First-principles data

r²SCAN run on tetragonal Zn2SiGeP4 in I-4 (remark: doubtful: it includes the strain energy of another functional's geometry) finished: formation energy referenced to the I-42d phases of ZnGeP2 and ZnSiP2 = 0.242 meV atom⁻¹